Computed values

With DFT-r2SCAN, we obtain for a Ga atom (bonded to 4 O; 3.02 Å from the defect) at interstitial H (charge +1; as a hydroxyl; nearest metals Ga at 2.4 Å, Ga at 2.4 Å, Ga at 2.8 Å, Ga at 3.0 Å and Ga at 3.1 Å) in Ga-Zn-O in the amorphous phase (Ga:Zn at. ratio 5:1) (remark: such values missed their lab check; a learned potential made the glass; the sign means little, as η is near 1) a nuclear quadrupole coupling constant C_Q of ⁷¹Ga of 18.0 MHz and a quadrupolar asymmetry parameter ηQ of 0.98.
With DFT-r2SCAN, we obtain for a Ga atom (bonded to 4 O; 3.06 Å from the defect) at an O vacancy holding two H (charge +2; as one H on metal and a hydroxyl; the missing O was bonded to 3 Ga; nearest metals Ga at 1.8 Å, Ga at 1.9 Å, Ga at 2.3 Å, Ga at 3.0 Å and Ga at 3.7 Å) in amorphous Ga₂O₃ (a-Ga₂O₃) (remark: such values missed their lab check; a learned potential made the glass) a nuclear quadrupole coupling constant C_Q of ⁷¹Ga of -16.2 MHz and a quadrupolar asymmetry parameter ηQ of 0.55.
With DFT-r2SCAN, we obtain for a Ga atom (bonded to 4 O; 2.78 Å from the defect) at an O vacancy holding two H (charge +2; as one H on metal and a hydroxyl; the missing O was bonded to 2 Ga and 1 Zn; nearest metals Ga at 1.6 Å, Zn at 2.7 Å, Ga at 2.8 Å, Ga at 2.8 Å and Ga at 3.1 Å) in amorphous phase of In-Ga-Zn-O with 1:2:1 cation stoichiometry (remark: such values missed their lab check; a learned potential made the glass) a nuclear quadrupole coupling constant C_Q of ⁷¹Ga of -10.0 MHz and a quadrupolar asymmetry parameter ηQ of 0.85.
Calculations on a Ga atom (with a share of the trapped electrons; neighbours O at 1.79, 1.97 and 1.99 Å; nearest metal Ga at 2.44 Å; 1.23 Å from the defect) at an O vacancy (charge 0; the missing O was bonded to 2 Ga and 1 Zn; nearest metals Ga at 1.2 Å, Ga at 1.5 Å, Zn at 2.7 Å, Ga at 3.5 Å and Zn at 3.6 Å) in amorphous Ga-Zn oxide (Ga:Zn = 2:1) with LAK on r2SCAN geometries (remark: such values missed their lab check; a learned potential made the glass; includes a lasting rearrangement of the glass) yield a nuclear quadrupole coupling constant C_Q of ⁷¹Ga of -40.3 MHz and a quadrupolar asymmetry parameter ηQ of 0.06.
With DFT-r2SCAN, we obtain for a Ga atom (neighbours O at 1.95, 1.97, 2.02, 2.04 and 2.10 Å; H at 1.66 Å; nearest metal Zn at 2.74 Å; 1.66 Å from the defect) at interstitial H (charge -1; as H on metal; nearest metals Ga at 1.7 Å, Zn at 1.8 Å, Ga at 2.8 Å, Ga at 3.0 Å and Ga at 3.1 Å) in amorphous phase of In-Ga-Zn-O with 1:4:1 cation stoichiometry (remark: such values missed their lab check; a learned potential made the glass; usually not the lowest form at this charge) a nuclear quadrupole coupling constant C_Q of ⁷¹Ga of -16.1 MHz and a quadrupolar asymmetry parameter ηQ of 0.54.
With DFT-r2SCAN, we obtain for a Ga atom (bonded to 6 O; 3.16 Å from the defect) at interstitial H (charge -1; as H on metal; nearest metals Ga at 1.5 Å, In at 2.2 Å, Ga at 2.7 Å, Ga at 3.1 Å and Ga at 3.2 Å) in In-Ga-O in the amorphous phase (In:Ga at. ratio 1:5) (remark: such values missed their lab check; a learned potential made the glass; usually not the lowest form at this charge) a nuclear quadrupole coupling constant C_Q of ⁷¹Ga of -14.4 MHz and a quadrupolar asymmetry parameter ηQ of 0.50.
Calculations on a Ga atom (with a share of the trapped electrons; neighbours O at 1.89, 1.90 and 1.97 Å; nearest metal Zn at 2.56 Å; 1.52 Å from the defect) at an O vacancy (charge 0; the missing O was bonded to 1 Ga and 2 Zn; nearest metals Ga at 1.5 Å, Zn at 1.8 Å, Zn at 2.1 Å, Ga at 2.8 Å and Ga at 3.3 Å) in Ga-Zn-O in the amorphous phase (Ga:Zn at. ratio 1:1) with DFT-r2SCAN (remark: such values missed their lab check; a learned potential made the glass) yield a nuclear quadrupole coupling constant C_Q of ⁷¹Ga of 37.6 MHz and a quadrupolar asymmetry parameter ηQ of 0.38.
With HSE06 on r2SCAN geometries, we obtain for a Ga atom (bonded to 5 O at 1.84 to 2.00 Å) in In-Ga-O in the amorphous phase (In:Ga at. ratio 1:2) (defect-free, quenched sample 5) (remark: such values missed their lab check; a learned potential made the glass) a nuclear quadrupole coupling constant C_Q of ⁷¹Ga of -16.3 MHz.